- Cd3MnSe4 (Pmm2): r2SCAN meta-GGA computed electronic band gap 1.22 eV
- GeSi2N4 (Pm), -2.4% (100) biaxial strain: GFN1-xTB (tight binding) average volume per atom 11.5 Å^3/atom